Calculated properties

According to r2SCAN+U, Ca6La2Mn7CrO24 (space group P-1, no. 2) has a density of electronic states at ε_F of 0.071 per eV per atom. At the DFT-r2SCAN level, Ce6Pd13Cd4 (space group Im-3m, no. 229) shows a density of electronic states at ε_F of 0.41 per eV per atom. According to DFT-r2SCAN, Y3RhIr2In2Sn (space group Amm2, no. 38) has a density of electronic states at ε_F of 0.64 per eV per atom. According to r2SCAN+U+rVV10, Cu2AsF6 (space group C2/c, no. 15) has a density of electronic states at ε_F of 0.24 per eV per atom. According to DFT-r2SCAN, Ti2Pd2Ag2InAl (space group P-4m2, no. 115) has a density of electronic states at ε_F of 0.46 per eV per atom. According to DFT-r2SCAN, LaPd2B2C (space group I4/mmm, no. 139) has a density of electronic states at ε_F of 0.32 per eV per atom. At the DFT-r2SCAN level, CsCu2Se2 (space group I4/mmm, no. 139) shows a density of electronic states at ε_F of 0.52 per eV per atom. At the DFT-r2SCAN level, Dy3Sc2S7 (space group C2/m, no. 12) shows a density of electronic states at ε_F of 0.11 per eV per atom.